Computed values

transition-state theory on optB88-vdW//r²SCAN+rVV10 gives TiI4 adsorbed on a-SiO2 with a surface OH coverage of 4.1 per nm² (A = 1.45 nm² per cell) (remark: not checked against measurements; one patch of a glass that a learned potential made; the slab has a lower form) a Arrhenius activation energy of molecular desorption (250 °C) of 0.74 eV, a log10 of the rate constant of molecular desorption in s⁻¹ (150 °C) of 9.4, a log10 of the rate constant of molecular desorption in s⁻¹ (250 °C) of 11.1, a log10 of the rate constant of molecular desorption in s⁻¹ (350 °C) of 12.3 and a log10 of the rate constant of molecular desorption in s⁻¹ (450 °C) of 13.1.